First-principles data

## InGaB2As4 (P1), on the lattice of InGaB2P4
PBEsol results
D(E) averaged from about 0.4 eV below to about 0.4 eV above EF: 0.062 states/eV per atom

## InBi4Se7 (P-3m1)
rVV10 results
remark: doubtful: the average over energy may be far from the value at the Fermi level itself, and can even change the other way
D(E) averaged from about 0.4 eV below to about 0.4 eV above EF: 0.245 states/eV per atom

## hexagonal Laves phase Mn2Co3Ge (P63/mmc), -1.5% biaxial strain in the (11-20) plane, other dimensions held
r²SCAN results
D(E) averaged from about 0.4 eV below to about 0.4 eV above EF: 0.596 states/eV per atom
spin polarisation in the vicinity of the Fermi level: -45.85 %
largest on-site spin moment: 3.830 Bohr magnetons
strain energy per atom: 6.431 meV atom⁻¹
average in-plane stress (σxx + σyy)/2 (tensile > 0): -5.377 GPa

## ordered Mn8Sn0.5Ge0.5 (C2/m), +2.4% uniaxial strain along [010]
r²SCAN results
remark: doubtful: the average over energy may be far from the value at the Fermi level itself, and can even change the other way
D(E) averaged from about 0.4 eV below to about 0.4 eV above EF: 1.070 states/eV per atom

## skutterudite LaRu4Sb12
PBEsol results
D(E) averaged from about 0.4 eV below to about 0.4 eV above EF: 0.506 states/eV per atom

## Ti2Nb2NiAl7 (Imm2)
PBEsol results
D(E) averaged from about 0.4 eV below to about 0.4 eV above EF: 0.581 states/eV per atom

## Ni3GeS4 (Fmm2)
PBEsol results
D(E) averaged from about 0.4 eV below to about 0.4 eV above EF: 0.745 states/eV per atom

## TaPtSe4 (P-3m1), P-3m1 order with 50% unlike pairs
HSE06+D3(BJ) results
remark: doubtful: the cell's symmetry or starting geometry may have kept it from a lower structure
D(E) averaged from about 0.4 eV below to about 0.4 eV above EF: 0.314 states/eV per atom

## Nb3Pd4Si4 (Immm)
PBEsol results
D(E) averaged from about 0.4 eV below to about 0.4 eV above EF: 0.602 states/eV per atom
GH: 72.69 GPa
Hill Young's modulus EH: 194.1 GPa
Poisson's ratio from the Hill-averaged bulk and shear moduli: 0.335
isotropic aggregate VP: 5.972 km s⁻¹
transverse wave speed cT in a polycrystalline solid: 2.973 km s⁻¹

## IrCo5Ni (Cmmm), +3% biaxial strain in the (100) plane, other dimensions held
r²SCAN results
D(E) averaged from about 0.4 eV below to about 0.4 eV above EF: 0.927 states/eV per atom
spin polarisation in the vicinity of the Fermi level: -51.81 %
largest on-site spin moment: 2.067 Bohr magnetons
strain energy per atom: 27.98 meV atom⁻¹
average in-plane stress (σxx + σyy)/2 (tensile > 0): 12.24 GPa

## CeY3Rh4P4 (C2)
r²SCAN results
remark: doubtful: the average over energy may be far from the value at the Fermi level itself, and can even change the other way
D(E) averaged from about 0.4 eV below to about 0.4 eV above EF: 0.849 states/eV per atom

## Y2Co4SiGe (Amm2), spins alternating (100) planes
PBEsol results
D(E) averaged from about 0.4 eV below to about 0.4 eV above EF: 0.738 states/eV per atom
spin polarisation in the vicinity of the Fermi level: -8.97 %
largest on-site spin moment: 0.295 Bohr magnetons
energy difference ΔE relative to the calculation started from ferromagnetic (FM) order: 0.02 meV per Co atom